Simulation summary

wurtzite beryllium oxide (P63mc, No. 186), +3.6% shear strain between [11-20] and [0001] by r2SCAN+rVV10 -> computed minimum direct band gap 8.405 eV; vs expt.: unstrained BeO (P63mc): band gap = 10.59 eV (ground-state structure, not zinc-blende)
HfSnPtSe6 (R3, No. 146), at 1.5 GPa by rVV10 (remark: doubtful: the gap is so narrow that the bands may be crossed or inverted) -> computed minimum direct band gap 0.547 eV
Ga2BAs3 (I-4m2), +3% biaxial strain in the (001) plane, other dimensions held by hybrid DFT (HSE06) -> computed minimum direct band gap 1.155 eV
Ti2S4Br3Cl (P1) by SCAN -> computed minimum direct band gap 1.118 eV
GaAlN2 (P4/nmm, No. 129), at 2 GPa by DD-RSH-CAM -> computed minimum direct band gap 4.263 eV
Au3TaSeTe3 (R3m) by r2SCAN0 -> computed minimum direct band gap 2.907 eV
boron monoselenide (BSe) (R-3m, No. 166), at 1.5 GPa by DD-RSH-CAM -> computed minimum direct band gap 4.135 eV
KTaF6 (Fm-3m), on the lattice of RbTaF6 by DFT-PBEsol -> computed minimum direct band gap 6.487 eV